Calculated properties

AM05 gives W4MoC5 (space group Amm2) a mean density of states in a window of roughly ±0.2 eV centred on EF of 0.162 states/eV per atom.

DFT-LDA gives AlNi2In (space group P63/mmc) a mean density of states in a window of roughly ±0.2 eV centred on EF of 0.437 states/eV per atom.